Q: What does DFT (r2SCAN) give for oxygen on the nitrogen site (O_{N}) in trigonal ordered Hf₁.₅Zr₁.₅C₂N (space group #164) (1 of 6 replaced)?
A: The lattice parameter a is 3.283 Å, the lattice parameter c is 16.08 Å, the doped-site bond distance d_avg, averaged over the 6 nearest neighbours is 2.401 Å and the change in cell volume per atom is 0.149 %.

Task: estimate the DFT-PBEsol result for scandium on the aluminum site (Sc_{Al}) in cubic TaAlPb₂O₆ (space group #225) (1 of 4 replaced).
Answer: lattice parameter a 7.908 Å, doped-site bond distance d_avg, averaged over the 6 nearest neighbours 2.044 Å and change in cell volume per atom 3.098 %

Q: What does DFT (r2SCAN) give for cadmium on the palladium site (Cd_{Pd}) (site 4 of 4) in tetragonal CuPd₉Pt₂ (space group #123) (dopant: Cd, 11.1%)?
A: The lattice parameter a is 3.897 Å, the lattice parameter c is 11.87 Å, the doped-site bond distance d_avg, averaged over the 12 nearest neighbours is 2.794 Å and the change in cell volume per atom is 2.188 %.

Q: What does hybrid DFT (HSE06) give for gallium on the copper site (Ga_{Cu}) in wurtzite-stannite Cu₂MgSiS₄ (1 of 8 replaced)?
A: The lattice parameter a is 7.502 Å, the unit cell dimension b is 6.651 Å, the lattice parameter c is 6.245 Å, the doped-site bond distance d_avg, averaged over the 4 nearest neighbours is 2.720 Å and the change in cell volume per atom is 2.576 %.